{"compound": "Al5AgTi4", "space_group": "P4/mmm, #123", "method": "GGA-PBEsol", "electronic DOS in a window of about ±0.4 eV centered on the Fermi energy [states/eV per atom]": 0.739}
{"compound": "ordered Cu2Zn0.5Hg0.5SnSe2Te2", "space_group": "Amm2, #38", "method": "r²SCAN", "electronic DOS in a window of about ±0.4 eV centered on the Fermi energy [states/eV per atom]": 0.158, "enthalpy of mixing ΔH_mix from the Fmm2 end members Cu2HgSnSe2Te2 and Cu2ZnSnSe2Te2 [meV atom⁻¹]": 3.822}
{"compound": "Ga6Fe6Sc", "space_group": "C2/m, #12", "system": "Hg on the Ga site (site 2 of 3), 1 in 12", "method": "r²SCAN", "electronic DOS in a window of about ±0.4 eV centered on the Fermi energy [states/eV per atom]": 0.487, "spin polarization near the Fermi level [%]": -3.88, "M_tot per cell [μ_B]": 25.53, "largest single-site spin moment (m_max) [μ_B]": 2.499}
{"compound": "Al4Au3IrLa2", "space_group": "P-4m2, #115", "method": "GGA-PBEsol", "electronic DOS in a window of about ±0.4 eV centered on the Fermi energy [states/eV per atom]": 0.590}